DFT results

Q: What does PBEsol give for tetragonal Li2 Pd1 in #139?
A: The E_form is -0.31 eV per atom.

Task: estimate the PBE result for cubic As1 C1 Mg3 in #221.
Answer: E_form -0.06 eV per atom

Task: estimate the r²SCAN result for tetragonal Ac1 As1 O1 Zn1 in #129.
Answer: E_form -2.07 eV per atom

Q: What does r²SCAN give for cubic Cu1 Lu1 Sn1 in #216?
A: The E_form is -0.61 eV per atom.

Task: estimate the PBEsol result for tetragonal Ca1 Pt2 Si2 in #139.
Answer: E_form -0.94 eV per atom

Q: What does r²SCAN give for cubic Ni2 Pa1 in #227?
A: The E_form is -0.32 eV per atom.

Q: What does r2SCAN+rVV10 give for orthorhombic Ge4 K1 Pt1 Rb2 in #59?
A: The E_form is -0.30 eV per atom.

Q: What does r²SCAN give for orthorhombic Ga3 Ni1 Sr1 in #63?
A: The E_form is -0.47 eV per atom.

Task: estimate the r2SCAN+rVV10 result for cubic Ni1 O6 Sr2 Ti1 in #225.
Answer: E_form -2.72 eV per atom

Task: estimate the rev-vdW-DF2 result for cubic As1 Br1 Cl4 in #215.
Answer: E_form -0.50 eV per atom

Task: estimate the r²SCAN result for trigonal Li2 Pb1 Se2 in #164.
Answer: E_form -1.10 eV per atom

In the lab, ZnSeO4 (phase not stated) shows a formation enthalpy of -1.16 eV/atom.
Q: What does r2SCAN+rVV10 give for ZnSeO4 in Pnma?
A: The E_form is -1.08 eV per atom.